Simulation summary

[r2SCAN] LuO6TaTi(13-1) [P21/c, #14]: surface energy = 1.23 J/m2
[r2SCAN] Ca5Fe2N4(110) [P4/ncc, #130]: surface energy = 0.97 J/m2
[r2SCAN+rVV10] CuC2H6SeCl(110) [P21/c, #14] (remark: perhaps lowered by a distortion): surface energy = 0.23 J/m2
[r2SCAN+rVV10] AsBaCsSe4(001) [Pnma, #62]: surface energy = 0.26 J/m2
[r2SCAN+rVV10] CaSe2Tl2(0001) [R-3m, #166]: surface energy = 0.18 J/m2
[r2SCAN] N3Y2Zr2(101) [C2/m, #12]: surface energy = 1.54 J/m2
[r2SCAN] BaIrSi3(103) [I4mm, #107]: surface energy = 0.99 J/m2
[r2SCAN] AlAs4CuSi2(103) [I-4, #82] (remark: may be polar): surface energy = 0.89 J/m2